Calculated properties

Cl-terminated Si0.5Ge0.5(100)-(2×1) with one Cl per dimer atom, etch step (*Si)SiCl3 → *SiCl + SiCl2(g) (SiCl2 leaving; once the site has reacted with 2 HCl), at the Si (initially Cl 2.04/2.04/2.04 Å, Si 2.38 Å) where the 2.04 Å and 2.38 Å bonds break, 1.22 nm² cell area | RPBE//r²SCAN+rVV10 (remark: r2SCAN+rVV10 missed its lab check on barriers; includes the strain of a crowded layer; one random arrangement of the alloy) | activation barrier 1.36 eV
amorphous ZrF4, ligand transfer F* + SiCl2(CH3)2 → Cl* + SiFCl(CH3)2, which hands Cl to a top Zr atom (originally bonded to 6 F), 1.39 nm² cell | r²SCAN+rVV10 (remark: this method missed its lab check on barriers; one site of one small amorphous model) | activation barrier (from the adsorbed state) 0.70 eV | transition-state energy (relative to the separated reactants) 0.10 eV | reverse barrier (from the adsorbed products) 1.00 eV | overall barrier (largest rise from any state to a later one, desorption included) 0.70 eV
Ge(001)-(2×1), bare except at the reaction site, reaction CH3* + H* → CH4(g) (recombinative desorption) at the two atoms of one dimer (Ge-CH3 and Sn-H), surface supercell of 2.56 nm² | RPBE//r²SCAN+rVV10 (remark: r2SCAN+rVV10 missed its lab check on barriers; the surface rearranged as it relaxed) | activation barrier 1.59 eV | reverse barrier (from the adsorbed products) 1.67 eV
NH2/NH-terminated β-Si3N4(0001) (6.0 NH2/nm², 6.0 NH/nm²), etch step (*N)2(*NH)Zr(NH2) + HF(g) + H2O(g) → (*N)2(*NH)ZrF + H2O(g) + NH3(g) (HF replacing NH2, with H2O as the proton's relay; Zr in place of the reacting Si atom; the site also has a dative bond to *NH), in-plane cell area of 1.50 nm² | r²SCAN+rVV10 (remark: this method missed its lab check on barriers; a barrierless path may exist; a higher saddle may lie on the way; the saddle covers only a later part of the step; the saddle may be that of another motion) | activation barrier (from an intermediate) 0.34 eV | transition-state energy (relative to the separated reactants) -2.28 eV | overall barrier (largest rise from any state to a later one, desorption included) 1.21 eV
fluorinated monoclinic HfO2(-111), with 18.3 F per nm², ligand transfer F* + SiHCl(CH3)2 → H* + SiFCl(CH3)2, which hands H to a top Hf atom (originally bonded to 5 F and 3 O), 1.31 nm² cell | rev-vdW-DF2//r²SCAN+rVV10 (remark: r2SCAN+rVV10 missed its lab check on barriers; the starting site has a lower form; the surface is metastable, as it has a lower form) | activation barrier (from the adsorbed state) 1.09 eV | transition-state energy (relative to the separated reactants) 0.60 eV | reverse barrier (from the adsorbed products) 0.23 eV
H/Ge(111) at a coverage of one H on every top-layer Ge atom, etch step (*Ge)2Ge(OH)2 + H2O(g) → (*Ge)Ge(OH)3 + *GeH (H2O breaking the Ge-Ge back bond; once the site has reacted with 1 H2O), in-plane cell area of 1.25 nm² | HSE06-D3(BJ)//r²SCAN+rVV10 with a ωB97M-V cluster correction (remark: r2SCAN+rVV10 missed its lab check on barriers) | activation barrier (from the adsorbed state) 1.72 eV | transition-state energy (relative to the separated reactants) 1.27 eV | reverse barrier 1.14 eV
Si(100)-2×1 slab with the dangling bond of every dimer atom saturated by one H, reaction Si-H* + Zr(NEtMe)4 → Si-NEtMe* + ZrH(NEtMe)3 (ligand's swap with surface hydrogen), simulation cell of area 1.18 nm² | RPBE//r²SCAN+rVV10 (remark: not checked against measurements; crowded by its periodic images; the saddle covers only part of the step) | activation barrier (from the adsorbed state) 1.43 eV | transition-state energy (relative to the separated reactants) 2.07 eV | reverse barrier (from the adsorbed products) 0.13 eV
3/4-ML F-covered GaN(0001) (ML = one F per top Ga), ligand transfer F* + TiCl4 → Cl* + TiFCl3, which hands Cl to a top Ga atom (originally bonded to 3 N and 3 F), cell area 1.40 nm² | ωB97M-V//r²SCAN+rVV10 (remark: r2SCAN+rVV10 missed its lab check on barriers; a higher saddle may lie on the way; a lower path may exist; other bonds change too; the polar slab has an unscreened field; the saddle may be that of another motion) | activation barrier (from the adsorbed state) 0.56 eV | transition-state energy (relative to the separated reactants) -2.02 eV | reverse barrier (from the adsorbed products) 0.08 eV
α-cristobalite SiO2(101) surface with 4.9 single silanol groups/nm², reaction Ge-O-H* + ZnEt2 → Ge-O-ZnEt* + C2H6 (next cycle's ligand exchange; following O-H* + GeCl4 → O-GeCl3* + HCl and then O-GeCl3* + H2O → O-GeCl2(OH)* + HCl and then O-GeCl2(OH)* + H2O → O-GeCl(OH)2* + HCl and then O-GeCl(OH)2* + H2O → O-Ge(OH)3* + HCl; the grafted Ge is bonded to one O of the surface), simulation cell of area 1.63 nm² | r²SCAN+rVV10 (remark: this method missed its lab check on barriers) | activation barrier (from the adsorbed state) 0.80 eV | transition-state energy (relative to the separated reactants) -0.02 eV | overall barrier (largest rise from any state to a later one, desorption included) 0.80 eV
otherwise unpassivated GaSb(110) surface, reaction C(CH3)3* → H* + CH2C(CH3)2(g) (β-hydride elimination; the group's β H atom goes to a surface Sb atom that is bonded to its site) at two bonded surface atoms (Ga-C(CH3)3 and bare Sb), surface supercell of 1.58 nm² | r²SCAN+rVV10 (remark: not checked against measurements; a lower path may exist) | activation barrier (from the start of the path) 1.86 eV | reverse barrier (from the adsorbed products) 0.53 eV
hydroxylated β-Ga2O3(010) with 5.8 terminal and 5.8 bridging OH/nm², reaction O-H* + Ta(NMe2)5 → O-Ta(NMe2)4* + HNMe2 (first ligand exchange), surface supercell of 1.37 nm² | RPBE//r²SCAN+rVV10 (remark: r2SCAN+rVV10 missed its lab check on barriers) | activation barrier (from the adsorbed state) 0.81 eV | transition-state energy (relative to the separated reactants) 1.86 eV
clean Si(001)-2×1, with its top layer of Ge, reaction Al (second layer) + Ge (top layer) → Al (top layer) + Ge (second layer) (direct exchange between the top two layers; the two bonded atoms swap places directly, with no adatom or vacancy to help), 2.36 nm² cell | HSE06-D3(BJ)//r²SCAN+rVV10 (remark: not checked against measurements; its electronic state is in doubt; the reference surface relaxed to a lower form) | activation barrier 1.27 eV
H-saturated diamond(111), reaction SiH3(g) + H* → SiH4(g) (abstraction by a radical) at a surface C atom, surface supercell of 0.88 nm² | HSE06-D3(BJ)//r²SCAN+rVV10 with a ωB97M-V cluster correction (remark: r2SCAN+rVV10 missed its lab check on barriers) | activation barrier (from the adsorbed state) 0.73 eV | transition-state energy (relative to the separated reactants) 0.53 eV | reverse barrier (from the adsorbed products) 0.25 eV | overall barrier (largest rise from any state to a later one, desorption included) 0.73 eV
bare wurtzite ZnO(10-10), reaction NH3 → NH2* + H* (dissociative adsorption), simulation cell of area 1.34 nm² | r²SCAN+rVV10 (remark: this method missed its lab check on barriers) | activation barrier (from the adsorbed state) 0.92 eV | transition-state energy (relative to the separated reactants) -0.57 eV | reverse barrier 0.08 eV
bixbyite-structure In2O3(111) surface hydroxylated with 3.4 bridge-bonded OH per nm², reaction O-InMe2* + H2O2 → O-InMe(OMe)* + H2O (oxidant's insertion; following O-H* + InMe3 → O-InMe2* + CH4; the grafted In is bonded to one O and one OH of the surface), surface supercell of 1.78 nm² | RPBE//r²SCAN+rVV10 (remark: not checked against measurements; a higher saddle may lie on the way; a lower path may exist; other bonds change too; the barrier may be largely the molecule's release from another site) | activation barrier (from the adsorbed state) 1.32 eV | transition-state energy (relative to the separated reactants) 0.65 eV | reverse barrier (largest rise from a minimum to a saddle) 3.68 eV
(0001) LaF3 surface, ligand transfer F* + SiI4 → I* + SiFI3, which hands I to a top La atom (originally bonded to 9 F), cell area 1.33 nm² | r²SCAN+rVV10 (remark: this method missed its lab check on barriers; other bonds change too) | activation barrier (from the adsorbed state) 0.53 eV | transition-state energy (relative to the separated reactants) -0.25 eV | reverse barrier (from the adsorbed products) 1.32 eV | overall barrier (largest rise from any state to a later one, desorption included) 0.85 eV
bare α-Al2O3(0001), ligand transfer O* + BF3 → O-BF2* + F*, which hands F to a top Al atom (originally bonded to 3 O), 1.37 nm² cell | HSE06-D3(BJ)//r²SCAN+rVV10 (remark: not checked against measurements) | activation barrier (from the adsorbed state) 0.07 eV | transition-state energy (relative to the separated reactants) -1.55 eV | overall barrier (largest rise from any state to a later one) 0.07 eV
bare Pt(111) surface, reaction Ti(NMe2)4 → Ti(NMe2)3* + NMe2* (dissociative adsorption), surface supercell of 1.07 nm² | r²SCAN+rVV10 (remark: this method missed its lab check on barriers; a higher saddle may lie on the way; its electronic state is in doubt; other bonds change too; the saddle covers only a later part of the step) | activation barrier (from the adsorbed state) 0.64 eV | transition-state energy (relative to the separated reactants) -2.93 eV | overall barrier (largest rise from any state to a later one) 0.64 eV
fluorinated m-ZrO2(-111) with 18.0 F/nm², ligand transfer F* + AlH(CH3)2 → H* + AlF(CH3)2, which hands H to a top Zr atom (originally bonded to 5 F and 3 O), cell area 1.33 nm² | r²SCAN+rVV10 (remark: this method missed its lab check on barriers; a higher saddle may lie on the way; a lower path may exist; the saddle may be that of another motion; the starting site has a lower form; the surface is metastable, as it has a lower form) | activation barrier (from the adsorbed state) 0.82 eV | transition-state energy (relative to the separated reactants) -0.90 eV | reverse barrier (from the adsorbed products) 0.27 eV
(100) HfF4 surface, ligand transfer F* + Zn(CH3)2 → CH3* + ZnF(CH3), which hands CH3 to a top Hf atom (originally bonded to 6 F), cell area 1.52 nm² | rev-vdW-DF2//r²SCAN+rVV10 (remark: r2SCAN+rVV10 missed its lab check on barriers; the saddle covers only part of the step; the saddle may be that of another motion) | activation barrier (from the adsorbed state) 0.25 eV | transition-state energy (relative to the separated reactants) -0.32 eV | reverse barrier (from the adsorbed products) 0.08 eV | overall barrier (largest rise from any state to a later one, desorption included) 1.75 eV
a-ZrSiO4, reaction Si-O + NH3 → Si-NH2 + H-O of one molecule with one Si-O bond, attack on Si bonded to 4 O, cleaving one typical 1.64 Å bond to O that bridges 2 Si at 120° | r²SCAN on r²SCAN+rVV10 geometries (remark: barely checked against measurements; a learned potential made the glass; other bonds change too; probably about 0.2 eV too low, to judge by coupled cluster on molecules; the search is unsure in glasses with a metal; the highest of 2 saddles; includes the molecule's move from another atom, where it may react more easily) | activation barrier (from the molecule's lowest state beside the bond) 2.59 eV
(100) LiF surface, ligand transfer F* + SiCl(CH3)3 → Cl* + SiF(CH3)3, which hands Cl to a top Li atom (originally bonded to 5 F), cell area 1.18 nm² | r²SCAN+rVV10 (remark: this method missed its lab check on barriers) | activation barrier (from the adsorbed state) 1.35 eV | transition-state energy (relative to the separated reactants) 0.98 eV | reverse barrier (from the adsorbed products) 0.53 eV
a-Si:H supercell of composition H12Si108 (hydrogen atomic fraction 10%), reaction Si-Si + H2S → Si-SH + H-Si of one molecule with one Si-Si bond, at one 2.45 Å bond picked for a low product, with the attacked Si bonded to 1 H and 3 Si, and the leaving Si to 4 Si at angles of 109°, 119° and 122° to the bond | r²SCAN on r²SCAN+rVV10 geometries (remark: barely checked against measurements; a learned potential made the glass; other bonds change too; probably about 0.2 eV too low, to judge by coupled cluster on molecules) | activation barrier (from the molecule's lowest state beside the bond) 1.64 eV